Formula & System & experiment & Functional & Density of states within about 0.4 eV of the Fermi energy [states/eV per atom] & Spin polarization ratio near the Fermi energy [%] & Maximum site-projected spin moment [μB] \\
\hline
trirutile Fe2O6Te & ferromagnetic & Fe2O6Te (P42/mnm): ordered moment = 4.19 μB (for Fe, 4.2 K) & r²SCAN+rVV10 & 0.286 & 30.55 & 2.558 \\